Calculated properties

* MgNiIn (Fddd): r2SCAN meta-GGA Ni 3d partial density of states at the Fermi level per eV per Ni atom 0.28, In 5s partial density of states at the Fermi level per eV per In atom 0.036, In 5p partial density of states at the Fermi level per eV per In atom 0.27
* Rb2PaTe3O12 (R-3m, no. 166): r2SCAN meta-GGA plasma energy ħω_p 2.01 eV, RMS Fermi velocity 5.52 ×10⁵ m/s, product of electrical resistivity ρ and carrier mean free path λ 66.9 ×10⁻¹⁶ Ω m², minimum plasma frequency 0.33 eV, maximum plasma frequency 2.45 eV, resistivity–mean free path product along the best axis 45.0 ×10⁻¹⁶ Ω m²
* Ba3Te2Se (P-3m1, no. 164): r2SCAN + SOC r2SCAN band gap with spin-orbit coupling 1.74 eV
* Hf-Ta-Mo compound HfTa4Mo5 (P4/mmm, no. 123): r2SCAN meta-GGA electronic DOS at the Fermi energy 0.88 per eV per atom